## KLiZnTe2 in P3m1
SevenNet-l3i5 (machine-learned potential) results
formation energy per atom: -0.85 eV atom⁻¹

## Zn3CaSSe3 in No. 156
r2SCAN+D4 results
theoretical band gap: 1.98 eV

## Ga2MgSe3Te in No. 1, uniaxial strain ε = -0.75% along [010]
DFT-r2SCAN results
ε_s: 9.2

## Na2CdZrO4 in I-4
optB86b-vdW results
remark: doubtful: it includes the strain energy of another functional's geometry
formation energy per atom: -2.22 eV atom⁻¹

## Cd5S3Se2 in I-4m2, +2% uniaxial strain along [001], other dimensions held
DD-RSH-CAM results
theoretical band gap: 2.08 eV

## Al5RhZr in No. 123
DFT-r2SCAN results
lattice constant a: 4.180 Å
unit cell dimension c: 6.754 Å
crystallographic density D_x: 4.630 g/cc
mean nearest-neighbor separation: 2.611 Å

## PbClI in No. 156
DFT-HSE06 results
theoretical band gap: 3.43 eV

## TiNi2Al in P63/mmc
SevenNet-0 (machine-learned potential) results
B_0: 167 GPa